At the r2SCAN meta-GGA level, orthorhombic Hf4GaSi3 (space group Pmm2) shows an average partial charge on hafnium by Bader partitioning of 1.35 e, an average partial charge on gallium by Bader partitioning of -1.17 e and an average partial charge on silicon by Bader partitioning of -1.41 e. According to r2SCAN+rVV10, TbScSb (space group P4/nmm) has an average partial charge on terbium by Bader partitioning of 1.14 e, an average partial charge on scandium by Bader partitioning of 0.99 e and an average partial charge on antimony by Bader partitioning of -2.13 e. According to r2SCAN+U, rhombohedral Y6NpO12 (space group R-3) has an average partial charge on yttrium by Bader partitioning of 2.24 e, an average partial charge on neptunium by Bader partitioning of 2.82 e and an average partial charge on oxygen by Bader partitioning of -1.35 e. According to r2SCAN meta-GGA, orthorhombic Rh4Pt3 (space group Imm2) has an average partial charge on rhodium by Bader partitioning of 0.13 e and an average partial charge on platinum by Bader partitioning of -0.17 e. According to r2SCAN+rVV10, CuPt-type InGaAs2 has an average partial charge on indium by Bader partitioning of 0.82 e, an average partial charge on gallium by Bader partitioning of 0.76 e and an average partial charge on arsenic by Bader partitioning of -0.79 e. At the r2SCAN meta-GGA level, cubic WPd12 (space group Im-3) shows an average partial charge on tungsten by Bader partitioning of 1.33 e and an average partial charge on palladium by Bader partitioning of -0.11 e. At the r2SCAN+rVV10 level, NaTl3In4I8 (space group R-3m) shows an average partial charge on sodium by Bader partitioning of 0.88 e, an average partial charge on thallium by Bader partitioning of 0.57 e, an average partial charge on indium by Bader partitioning of 0.64 e and an average partial charge on iodine by Bader partitioning of -0.64 e. According to r2SCAN meta-GGA, CaFeZnP (space group P4/nmm) has an average partial charge on calcium by Bader partitioning of 1.38 e, an average partial charge on iron by Bader partitioning of 0.40 e, an average partial charge on zinc by Bader partitioning of -0.45 e and an average partial charge on phosphorus by Bader partitioning of -1.33 e. According to r2SCAN+rVV10, monoclinic AuH3SI3 (space group Pc) has an average partial charge on gold by Bader partitioning of 0.07 e, an average partial charge on hydrogen by Bader partitioning of 0.15 e, an average partial charge on sulfur by Bader partitioning of 0.19 e and an average partial charge on iodine by Bader partitioning of -0.24 e. According to r2SCAN meta-GGA, trigonal Mg3ZrCu8 (space group P3m1) has an average partial charge on magnesium by Bader partitioning of 1.56 e, an average partial charge on zirconium by Bader partitioning of 1.39 e and an average partial charge on copper by Bader partitioning of -0.76 e. According to r2SCAN meta-GGA, trigonal BaCaCu2Si2 (space group P-3m1) has an average partial charge on barium by Bader partitioning of 1.22 e, an average partial charge on calcium by Bader partitioning of 1.42 e, an average partial charge on copper by Bader partitioning of -0.55 e and an average partial charge on silicon by Bader partitioning of -0.77 e. According to r2SCAN+U, hexagonal Mn4OF6 (space group P63mc) has an average partial charge on manganese by Bader partitioning of 1.61 e, an average partial charge on oxygen by Bader partitioning of -1.36 e and an average partial charge on fluorine by Bader partitioning of -0.85 e. According to r2SCAN meta-GGA, orthorhombic Ta6Fe5Ru (space group Cmmm) has an average partial charge on tantalum by Bader partitioning of 0.89 e, an average partial charge on iron by Bader partitioning of -0.76 e and an average partial charge on ruthenium by Bader partitioning of -1.51 e. According to r2SCAN+U, tetragonal MgFeTiO4 (space group P41) has an average partial charge on magnesium by Bader partitioning of 1.76 e, an average partial charge on iron by Bader partitioning of 1.48 e, an average partial charge on titanium by Bader partitioning of 2.28 e and an average partial charge on oxygen by Bader partitioning of -1.38 e. According to r2SCAN meta-GGA, chantalite (CaAl2SiO4(OH)4) has an average partial charge on calcium by Bader partitioning of 1.64 e, an average partial charge on aluminum by Bader partitioning of 2.60 e, an average partial charge on hydrogen by Bader partitioning of 0.58 e, an average partial charge on silicon by Bader partitioning of 3.31 e and an average partial charge on oxygen by Bader partitioning of -1.56 e. According to r2SCAN meta-GGA, orthorhombic Cu2BSe3 (space group Cmc21) has an average partial charge on copper by Bader partitioning of 0.46 e, an average partial charge on boron by Bader partitioning of 0.77 e and an average partial charge on selenium by Bader partitioning of -0.56 e.